At the r2SCAN meta-GGA level, half-Heusler TaIrGe shows a mass density of 13.82 g/cm^3, an energy relative to competing phases of -190 meV/atom and an energy of cohesion of 7.02 eV per atom. At the r2SCAN meta-GGA level, triclinic Y<sub>2</sub>W<sub>3</sub>O<sub>12</sub> (P-1, triclinic) shows a mass density of 6.65 g/cm^3, an energy relative to competing phases of 15 meV/atom and an energy of cohesion of 6.75 eV per atom. Experiment gives Y2W3O12 (Pbcn) a density of 4.4 g/cm³. According to HSE06 hybrid DFT, monoclinic AgSbS<sub>2</sub> (Cm, monoclinic) has a theoretical energy gap of 0.85 eV. In the lab, AgSbS2 (phase not stated) shows a band gap of 1.73 eV. At the r2SCAN+rVV10 level, orthorhombic Ba<sub>3</sub>Dy<sub>2</sub>Ag<sub>2</sub>O<sub>5</sub>Te<sub>2</sub> (Cmcm, orthorhombic) shows a mass density of 7.29 g/cm^3 and an energy relative to competing phases of 24 meV/atom. At the r2SCAN meta-GGA level, the (21-31) facet of rhombohedral Sm<sub>6</sub>CrO<sub>12</sub> (R-3, rhombohedral) (no spin) shows a surface energy γ of 0.45 J/m^2. According to r2SCAN+U, Ca2FeOsO6 (Pca21) has an atomic volume of 11.4 Å3/atom. According to r2SCAN meta-GGA, trigonal AcZrNbO<sub>6</sub> (P-31c, trigonal) has a static relative permittivity of 24.6. At the r2SCAN meta-GGA level, orthorhombic Cs<sub>4</sub>Cu<sub>2</sub>BiP (Amm2, orthorhombic) shows an atomic volume of 37.5 Å3/atom.